amorphous gallium zinc oxide with an atomic Ga:Zn ratio of 1:5, O atom (bonded to 1 Ga and 3 Zn; 3.68 Å from the defect) at interstitial H (charge +1; as a hydroxyl; nearest metals Zn at 2.4 Å, Zn at 2.5 Å, Zn at 2.5 Å, Zn at 2.6 Å and Zn at 2.8 Å) by r2SCAN (remark: not checked against measurements; a learned potential made the glass; includes a lasting rearrangement of the glass; without the cell's charged background, about 0.2 eV higher per unit of positive charge; with the core hole its sign may differ) → ΔE_B(O 1s, initial state) with respect to the pristine-film O average -0.11 eV, initial-state chemical shift of the O 1s XPS binding energy from the same atom's defect-free value -0.06 eV
amorphous indium zinc oxide with an atomic In:Zn ratio of 1:3, O atom (bonded to 4 Zn; 2.93 Å from the defect) at an O vacancy (charge 0; the missing O was bonded to 4 Zn; nearest metals Zn at 1.2 Å, Zn at 1.5 Å, Zn at 2.6 Å, Zn at 3.0 Å and Zn at 3.0 Å) by r2SCAN (remark: not checked against measurements; a learned potential made the glass; it may ionize in a larger cell; includes a lasting rearrangement of the glass; with the core hole its sign may differ) → ΔE_B(O 1s, initial state) with respect to the pristine-film O average -0.07 eV, initial-state chemical shift of the O 1s XPS binding energy from the same atom's defect-free value 0.04 eV
In-Ga-Zn oxide (amorphous, 10:1:1 metal atomic ratio), O atom (bonded to 4 In; 3.29 Å from the defect) at an O vacancy with one H 3.6 Å away (charge -1; as H on metal; the missing O was bonded to 3 In and 1 Zn; the metals nearest to the vacant site are In at 1.7 Å, In at 2.0 Å, In at 2.3 Å, In at 3.5 Å and In at 3.9 Å) by r2SCAN (remark: not checked against measurements; a learned potential made the glass; it may ionize in a larger cell; metals trap two of the electrons, and in HSE06 such forms are almost never as stable as charge +1; without the cell's charged background, about 0.2 eV higher per unit of positive charge; with the core hole its sign may differ) → ΔE_B(O 1s, initial state) with respect to the pristine-film O average -0.12 eV, initial-state chemical shift of the O 1s XPS binding energy from the same atom's defect-free value -0.10 eV
amorphous gallium zinc oxide with an atomic Ga:Zn ratio of 2:1, O atom (bonded to 3 Ga; 3.70 Å from the defect) at an O vacancy holding one H (charge -1; as H on metal; the missing O was bonded to 2 Ga and 1 Zn; nearest metals Ga at 1.6 Å, Zn at 1.8 Å, Ga at 3.1 Å, Zn at 3.4 Å and Ga at 3.5 Å) by r2SCAN (remark: not checked against measurements; a learned potential made the glass; metals trap two of the electrons; without the cell's charged background, about 0.2 eV higher per unit of positive charge; with the core hole its sign may differ) → ΔE_B(O 1s, initial state) with respect to the pristine-film O average 0.14 eV, initial-state chemical shift of the O 1s XPS binding energy from the same atom's defect-free value 0.06 eV
amorphous In-Ga-Zn oxide (In:Ga:Zn = 2:1:3), O atom (bonded to 1 In and 3 Zn; 2.64 Å from the defect) at an O vacancy (charge +2; the missing O was bonded to 1 In, 1 Ga and 2 Zn; nearest metals Zn at 2.2 Å, Ga at 2.3 Å, Zn at 2.4 Å, In at 2.6 Å and Zn at 3.4 Å) by r2SCAN (remark: not checked against measurements; a learned potential made the glass; without the cell's charged background, about 0.2 eV higher per unit of positive charge; with the core hole its sign may differ) → ΔE_B(O 1s, initial state) with respect to the pristine-film O average -0.07 eV, initial-state chemical shift of the O 1s XPS binding energy from the same atom's defect-free value 0.39 eV
amorphous indium zinc oxide with an atomic In:Zn ratio of 5:1, O atom (bonded to 4 In; 3.81 Å from the defect) at an O vacancy (charge +2; the missing O was bonded to 2 In and 1 Zn; nearest metals Zn at 2.3 Å, In at 2.5 Å, In at 2.9 Å, Zn at 3.2 Å and In at 3.2 Å) by r2SCAN (remark: not checked against measurements; a learned potential made the glass; without the cell's charged background, about 0.2 eV higher per unit of positive charge; with the core hole its sign may differ) → ΔE_B(O 1s, initial state) with respect to the pristine-film O average -0.14 eV, initial-state chemical shift of the O 1s XPS binding energy from the same atom's defect-free value 0.20 eV
amorphous indium zinc oxide with an atomic In:Zn ratio of 1:5, O atom (neighbours Zn at 1.88 Å (which has 4 O), Zn at 2.00 Å (4 O), In at 2.03 Å (5 O); 2.5 Å from the defect) at interstitial H (charge -1; as H on metal; nearest metals Zn at 1.7 Å, Zn at 1.7 Å, Zn at 2.1 Å, Zn at 2.6 Å and In at 3.1 Å) by r2SCAN (remark: not checked against measurements; a learned potential made the glass; usually not the lowest form at this charge; without the cell's charged background, about 0.2 eV higher per unit of positive charge; with the core hole its sign may differ) → ΔE_B(O 1s, initial state) with respect to the pristine-film O average -0.93 eV, initial-state chemical shift of the O 1s XPS binding energy from the same atom's defect-free value -0.93 eV
amorphous gallium zinc oxide with an atomic Ga:Zn ratio of 1:1, O atom (bonded to 1 Ga and 2 Zn; 3.96 Å from the defect) at an O vacancy holding one H (charge +1; as H on metal; the missing O was bonded to 3 Ga; nearest metals Ga at 1.9 Å, Ga at 2.4 Å, Ga at 2.8 Å, Zn at 2.9 Å and Zn at 3.4 Å) by r2SCAN (remark: not checked against measurements; a learned potential made the glass; without the cell's charged background, about 0.2 eV higher per unit of positive charge; with the core hole its sign may differ) → ΔE_B(O 1s, initial state) with respect to the pristine-film O average -0.24 eV, initial-state chemical shift of the O 1s XPS binding energy from the same atom's defect-free value 0.09 eV
amorphous In-Ga-Zn oxide (In:Ga:Zn = 3:2:1), O atom (bonded to 2 In and 1 Ga; 2.43 Å from the defect) at an O vacancy holding two H (charge 0; as two H on metals; the missing O was bonded to 2 In and 2 Ga; nearest metals Ga at 1.6 Å, Ga at 1.9 Å, In at 2.9 Å, In at 3.4 Å and In at 3.5 Å) by r2SCAN (remark: not checked against measurements; a learned potential made the glass; includes a lasting rearrangement of the glass; with the core hole its sign may differ) → ΔE_B(O 1s, initial state) with respect to the pristine-film O average 0.17 eV, initial-state chemical shift of the O 1s XPS binding energy from the same atom's defect-free value 0.70 eV
amorphous In-Zn oxide (In:Zn = 1:2), O atom (bonded to 4 Zn; 3.14 Å from the defect) at an O vacancy (charge 0; the missing O was bonded to 1 In and 2 Zn; nearest metals Zn at 1.6 Å, Zn at 1.6 Å, In at 1.9 Å, Zn at 3.3 Å and Zn at 3.4 Å) by r2SCAN (remark: not checked against measurements; a learned potential made the glass; with the core hole its sign may differ) → ΔE_B(O 1s, initial state) with respect to the pristine-film O average 0.05 eV, initial-state chemical shift of the O 1s XPS binding energy from the same atom's defect-free value 0.03 eV
In-Ga-Zn oxide (amorphous, 2:3:1 metal atomic ratio), O atom (bonded to 2 In and 2 Ga; 3.49 Å from the defect) at an O vacancy holding one H (charge +1; as H on metal; the missing O was bonded to 1 In, 1 Ga and 2 Zn; nearest metals Zn at 1.9 Å, Zn at 2.0 Å, Ga at 2.1 Å, In at 2.4 Å and In at 3.3 Å) by r2SCAN (remark: not checked against measurements; a learned potential made the glass; without the cell's charged background, about 0.2 eV higher per unit of positive charge; with the core hole its sign may differ) → ΔE_B(O 1s, initial state) with respect to the pristine-film O average 0.01 eV, initial-state chemical shift of the O 1s XPS binding energy from the same atom's defect-free value -0.01 eV
In-Ga-Zn oxide (amorphous, 1:1:4 metal atomic ratio), O atom (bonded to 4 Zn; 3.47 Å from the defect) at an O vacancy (charge 0; the missing O was bonded to 3 Zn; nearest metals Zn at 1.6 Å, Zn at 1.7 Å, Zn at 2.1 Å, Zn at 3.0 Å and Zn at 3.0 Å) by r2SCAN (remark: not checked against measurements; a learned potential made the glass; with the core hole its sign may differ) → ΔE_B(O 1s, initial state) with respect to the pristine-film O average 0.18 eV, initial-state chemical shift of the O 1s XPS binding energy from the same atom's defect-free value 0.09 eV
a-InGaZnO₄, O atom (bonded to 2 In, 1 Ga and 1 Zn; 2.82 Å from the defect) at an O vacancy holding one H (charge -1; as H on metal; the missing O was bonded to 1 In, 1 Ga and 1 Zn; nearest metals Zn at 1.7 Å, In at 1.9 Å, Ga at 2.3 Å, Ga at 2.6 Å and Ga at 3.1 Å) by r2SCAN (remark: not checked against measurements; a learned potential made the glass; it may ionize in a larger cell; metals trap two of the electrons, and in HSE06 such forms are almost never as stable as charge +1; without the cell's charged background, about 0.2 eV higher per unit of positive charge; with the core hole its sign may differ) → ΔE_B(O 1s, initial state) with respect to the pristine-film O average -0.21 eV, initial-state chemical shift of the O 1s XPS binding energy from the same atom's defect-free value 0.10 eV
amorphous indium gallium oxide with an atomic In:Ga ratio of 1:2, O atom (bonded to 1 In and 2 Ga; 2.25 Å from the defect) at interstitial H (charge +1; as a hydroxyl; nearest metals Ga at 2.4 Å, Ga at 2.5 Å, In at 3.0 Å, Ga at 3.2 Å and Ga at 3.3 Å) by r2SCAN (remark: not checked against measurements; a learned potential made the glass; includes a lasting rearrangement of the glass; without the cell's charged background, about 0.2 eV higher per unit of positive charge; with the core hole its sign may differ) → ΔE_B(O 1s, initial state) with respect to the pristine-film O average 0.02 eV, initial-state chemical shift of the O 1s XPS binding energy from the same atom's defect-free value 0.27 eV
amorphous gallium zinc oxide with an atomic Ga:Zn ratio of 1:2, O atom (bonded to 1 Ga and 3 Zn; 2.55 Å from the defect) at an O vacancy holding one H (charge +1; as H on metal; the missing O was bonded to 2 Ga and 1 Zn; nearest metals Zn at 1.9 Å, Ga at 2.0 Å, Ga at 2.4 Å, Zn at 3.2 Å and Ga at 3.3 Å) by r2SCAN (remark: not checked against measurements; a learned potential made the glass; without the cell's charged background, about 0.2 eV higher per unit of positive charge; with the core hole its sign may differ) → ΔE_B(O 1s, initial state) with respect to the pristine-film O average -0.16 eV, initial-state chemical shift of the O 1s XPS binding energy from the same atom's defect-free value -0.07 eV
amorphous indium gallium oxide with an atomic In:Ga ratio of 1:5, O atom (bonded to 3 Ga; 3.93 Å from the defect) at interstitial H (charge -1; as H on metal; nearest metals Ga at 1.6 Å, Ga at 1.9 Å, Ga at 2.6 Å, Ga at 2.9 Å and Ga at 3.0 Å) by r2SCAN (remark: not checked against measurements; a learned potential made the glass; usually not the lowest form at this charge; without the cell's charged background, about 0.2 eV higher per unit of positive charge; with the core hole its sign may differ) → ΔE_B(O 1s, initial state) with respect to the pristine-film O average 0.25 eV, initial-state chemical shift of the O 1s XPS binding energy from the same atom's defect-free value -0.01 eV
a-In₂O₃, O atom (bonded to 4 In; 3.36 Å from the defect) at an O vacancy (charge 0; the missing O was bonded to 4 In; nearest metals In at 2.0 Å, In at 2.1 Å, In at 2.3 Å, In at 2.8 Å and In at 3.4 Å) by r2SCAN (remark: not checked against measurements; a learned potential made the glass; the structure isn't a minimum in HSE06; it may ionize in a larger cell; with the core hole its sign may differ) → ΔE_B(O 1s, initial state) with respect to the pristine-film O average 0.01 eV, initial-state chemical shift of the O 1s XPS binding energy from the same atom's defect-free value -0.12 eV
amorphous gallium zinc oxide with an atomic Ga:Zn ratio of 5:1, O atom (bonded to 3 Ga; 1.91 Å from the defect) at an O vacancy (charge 0; the missing O was bonded to 3 Ga; nearest metals Ga at 1.2 Å, Ga at 1.7 Å, Ga at 2.6 Å, Ga at 3.1 Å and Ga at 3.1 Å) by r2SCAN (remark: not checked against measurements; a learned potential made the glass; includes a lasting rearrangement of the glass; with the core hole its sign may differ) → ΔE_B(O 1s, initial state) with respect to the pristine-film O average 0.08 eV, initial-state chemical shift of the O 1s XPS binding energy from the same atom's defect-free value 0.33 eV
amorphous indium gallium oxide with an atomic In:Ga ratio of 1:1, O atom (bonded to 3 Ga; 2.34 Å from the defect) at an O vacancy with one H 3.2 Å away (charge -1; as H on metal; the missing O was bonded to 1 In and 2 Ga; the metals nearest to the vacant site are In at 1.7 Å, Ga at 1.7 Å, Ga at 2.2 Å, Ga at 2.6 Å and Ga at 3.5 Å) by r2SCAN (remark: not checked against measurements; a learned potential made the glass; metals trap two of the electrons, and in HSE06 such forms are almost never as stable as charge +1; includes a lasting rearrangement of the glass; without the cell's charged background, about 0.2 eV higher per unit of positive charge; with the core hole its sign may differ) → ΔE_B(O 1s, initial state) with respect to the pristine-film O average 0.35 eV, initial-state chemical shift of the O 1s XPS binding energy from the same atom's defect-free value 0.34 eV
In-Ga-Zn oxide (amorphous, 1:2:1 metal atomic ratio), O atom (bonded to 1 In, 1 Ga and 1 Zn; 2.92 Å from the defect) at an O vacancy holding one H (charge +1; as H on metal; the missing O was bonded to 1 In and 2 Ga; nearest metals Ga at 1.8 Å, In at 2.3 Å, Zn at 2.8 Å, Zn at 2.8 Å and Zn at 3.1 Å) by r2SCAN (remark: not checked against measurements; a learned potential made the glass; without the cell's charged background, about 0.2 eV higher per unit of positive charge; with the core hole its sign may differ) → ΔE_B(O 1s, initial state) with respect to the pristine-film O average -0.18 eV, initial-state chemical shift of the O 1s XPS binding energy from the same atom's defect-free value -0.23 eV
In-Ga-Zn oxide (amorphous, 1:4:1 metal atomic ratio), O atom (neighbours Ga at 1.86 Å (which has 4 O), Ga at 1.94 Å (4 O), Zn at 2.07 Å (5 O), In at 2.35 Å (6 O); 3.4 Å from the defect) at an O vacancy holding one H (charge -1; as H on metal; the missing O was bonded to 1 In and 2 Ga; nearest metals In at 1.8 Å, Ga at 1.8 Å, Ga at 2.4 Å, Ga at 3.2 Å and Ga at 3.3 Å) by r2SCAN (remark: not checked against measurements; a learned potential made the glass; metals trap two of the electrons, and in HSE06 such forms are almost never as stable as charge +1; without the cell's charged background, about 0.2 eV higher per unit of positive charge; with the core hole its sign may differ) → ΔE_B(O 1s, initial state) with respect to the pristine-film O average -0.01 eV, initial-state chemical shift of the O 1s XPS binding energy from the same atom's defect-free value 0.42 eV
amorphous In-Zn oxide (In:Zn = 1:1), O atom (bonded to 3 In and 1 Zn; 3.26 Å from the defect) at interstitial H (charge +1; as a hydroxyl; nearest metals Zn at 2.2 Å, In at 2.6 Å, In at 2.7 Å, In at 2.7 Å and In at 2.9 Å) by r2SCAN (remark: not checked against measurements; a learned potential made the glass; without the cell's charged background, about 0.2 eV higher per unit of positive charge; with the core hole its sign may differ) → ΔE_B(O 1s, initial state) with respect to the pristine-film O average 0.16 eV, initial-state chemical shift of the O 1s XPS binding energy from the same atom's defect-free value 0.02 eV
In-Ga-Zn oxide (amorphous, 1:1:2 metal atomic ratio), O atom (bonded to 2 In and 1 Ga; 3.79 Å from the defect) at an O vacancy holding two H (charge +2; as one H on metal and a hydroxyl; the missing O was bonded to 1 Ga and 2 Zn; nearest metals Ga at 1.9 Å, Zn at 2.0 Å, Zn at 2.5 Å, Ga at 3.3 Å and Zn at 3.4 Å) by r2SCAN (remark: not checked against measurements; a learned potential made the glass; without the cell's charged background, about 0.2 eV higher per unit of positive charge; with the core hole its sign may differ) → ΔE_B(O 1s, initial state) with respect to the pristine-film O average -0.02 eV, initial-state chemical shift of the O 1s XPS binding energy from the same atom's defect-free value 0.09 eV
amorphous indium gallium oxide with an atomic In:Ga ratio of 3:1, O atom (bonded to 3 In; 3.33 Å from the defect) at an O vacancy holding one H (charge +1; as H on metal; the missing O was bonded to 3 In and 1 Ga; nearest metals Ga at 2.0 Å, In at 2.1 Å, In at 2.2 Å, In at 2.4 Å and In at 3.6 Å) by r2SCAN (remark: not checked against measurements; a learned potential made the glass; without the cell's charged background, about 0.2 eV higher per unit of positive charge; with the core hole its sign may differ) → ΔE_B(O 1s, initial state) with respect to the pristine-film O average -0.12 eV, initial-state chemical shift of the O 1s XPS binding energy from the same atom's defect-free value 0.18 eV
amorphous indium gallium oxide with an atomic In:Ga ratio of 2:1, O atom (bonded to 2 In and 2 Ga; 3.37 Å from the defect) at an O vacancy (charge 0; the missing O was bonded to 2 In and 1 Ga; nearest metals Ga at 1.5 Å, In at 1.9 Å, In at 2.4 Å, In at 3.2 Å and Ga at 3.3 Å) by r2SCAN (remark: not checked against measurements; a learned potential made the glass; with the core hole its sign may differ) → ΔE_B(O 1s, initial state) with respect to the pristine-film O average 0.12 eV, initial-state chemical shift of the O 1s XPS binding energy from the same atom's defect-free value 0.06 eV
amorphous indium zinc oxide with an atomic In:Zn ratio of 2:1, O atom (bonded to 2 In and 1 Zn; 3.68 Å from the defect) at an O vacancy (charge +2; the missing O was bonded to 1 In and 3 Zn; nearest metals Zn at 1.9 Å, Zn at 2.3 Å, Zn at 2.4 Å, In at 2.5 Å and In at 3.3 Å) by r2SCAN (remark: not checked against measurements; a learned potential made the glass; without the cell's charged background, about 0.2 eV higher per unit of positive charge; with the core hole its sign may differ) → ΔE_B(O 1s, initial state) with respect to the pristine-film O average -0.72 eV, initial-state chemical shift of the O 1s XPS binding energy from the same atom's defect-free value -0.07 eV
In-Ga-Zn oxide (amorphous, 5:1:3 metal atomic ratio), O atom (bonded to 2 In and 2 Zn; to 1 In and 2 Zn without the defect; 3.80 Å from the defect) at an O vacancy holding one H (charge -1; as H on metal; the missing O was bonded to 4 In; nearest metals In at 1.7 Å, In at 1.8 Å, In at 2.2 Å, In at 2.4 Å and Zn at 3.2 Å) by r2SCAN (remark: not checked against measurements; a learned potential made the glass; it may ionize in a larger cell; metals trap two of the electrons, and in HSE06 such forms are almost never as stable as charge +1; without the cell's charged background, about 0.2 eV higher per unit of positive charge; with the core hole its sign may differ) → ΔE_B(O 1s, initial state) with respect to the pristine-film O average -0.07 eV, initial-state chemical shift of the O 1s XPS binding energy from the same atom's defect-free value 0.28 eV
In-Ga-Zn oxide (amorphous, 2:1:1 metal atomic ratio), O atom (bonded to 3 In and 1 Ga; 3.11 Å from the defect) at interstitial H (charge +1; as a hydroxyl; nearest metals In at 2.5 Å, In at 2.5 Å, Ga at 2.5 Å, Ga at 2.5 Å and In at 2.9 Å) by r2SCAN (remark: not checked against measurements; a learned potential made the glass; without the cell's charged background, about 0.2 eV higher per unit of positive charge; with the core hole its sign may differ) → ΔE_B(O 1s, initial state) with respect to the pristine-film O average 1.25 eV, initial-state chemical shift of the O 1s XPS binding energy from the same atom's defect-free value 0.17 eV
a-Ga₂O₃, O atom (bonded to 3 Ga; 2.86 Å from the defect) at an O vacancy (charge 0; the missing O was bonded to 3 Ga; nearest metals Ga at 1.4 Å, Ga at 1.5 Å, Ga at 2.8 Å, Ga at 3.2 Å and Ga at 3.3 Å) by r2SCAN (remark: not checked against measurements; a learned potential made the glass; with the core hole its sign may differ) → ΔE_B(O 1s, initial state) with respect to the pristine-film O average 0.24 eV, initial-state chemical shift of the O 1s XPS binding energy from the same atom's defect-free value 0.07 eV
amorphous In-Ga-Zn oxide (In:Ga:Zn = 2:1:2), O atom (bonded to 2 In and 1 Zn; 3.13 Å from the defect) at an O vacancy (charge 0; the missing O was bonded to 1 In, 1 Ga and 1 Zn; nearest metals Ga at 1.7 Å, Zn at 1.8 Å, Zn at 2.6 Å, In at 2.9 Å and Ga at 3.7 Å) by r2SCAN (remark: not checked against measurements; a learned potential made the glass; with the core hole its sign may differ) → ΔE_B(O 1s, initial state) with respect to the pristine-film O average -0.46 eV, initial-state chemical shift of the O 1s XPS binding energy from the same atom's defect-free value -0.17 eV